We ran PBE0-D3(BJ) on r2SCAN+rVV10 geometries on the reaction Si-O + H2O → Si-OH + H-O of one molecule with one Si-O bond in amorphous Hf2Si2O5N2 network (single site chosen for low TS energy: bond length 1.64 Å, attacked Si bound to 3 O and 1 N, leaving O bound to 1 Si and 2 Hf at 90° and 138° to the reacting bond) (remark: the same calculation in r2SCAN+rVV10 missed its lab check on reaction energies; a learned potential made the glass; other bonds change too; the search is unsure in glasses with a metal; the attacked bond doesn't fully break) and found that its reaction energy (from the free gas and the empty glass, negative if favourable) is -0.37 eV.
We ran rev-vdW-DF2 on CH3CH2CH2* → CH3CHCH2* + H* on Mo(321) (remark: not checked against measurements) and found that its reaction energy (each species adsorbed separately) is -0.41 eV.
When the reaction HF* → F* + H* on Mo/Si-terminated tetragonal MoSi2(110) is calculated with r2SCAN+rVV10//rev-vdW-DF2 (remark: not checked against measurements), the reaction energy (each species adsorbed separately) is -0.89 eV.
When the CHCHC* + O* → CCHC* + OH* step on the (211) surface of Rh is calculated with optB88-vdW//rev-vdW-DF2 (remark: not checked against measurements), the reaction energy (each species adsorbed separately) is 0.33 eV.
We ran rev-vdW-DF2//r2SCAN+rVV10 on the reaction HfCl4 → HfCl3* + Cl* at a full inhibitor layer of methanesulfonic acid (bound by MeSO3H → CH3SO3* + ½ H2; 6.1 per nm²), less one molecule per cell, on clean (110) surface of tungsten (lateral cell area: 1.48 nm²) (remark: not checked against measurements; the inhibitors move aside, over an unknown barrier) and found that its reaction energy (from the separated reactants to the adsorbed products) is -1.06 eV.
We ran rev-vdW-DF2 on CHC(CH)O* → CHC(C)O* + H* on Ru(10-15) (remark: not checked against measurements) and found that its reaction energy (each species adsorbed separately) is -0.29 eV.
When the reaction TaI5* + AlCl3* → AlCl3I* + TaI4* on Al-terminated Al3Ta(110) is calculated with optB88-vdW//rev-vdW-DF2 (remark: this method puts whole depositions too far uphill), the reaction energy (each species adsorbed separately) is -0.45 eV.
When CoCl2* + SiI3* → CoCl* + SiClI3* on CoSi(100) (Co/Si termination) is calculated with r2SCAN+rVV10//rev-vdW-DF2 (remark: this method puts whole depositions too far uphill; the energy of spin polarization is rev-vdW-DF2's; an adsorbate has partly split; the slab's lower magnetic state isn't used), the reaction energy (each species adsorbed separately) is 0.79 eV.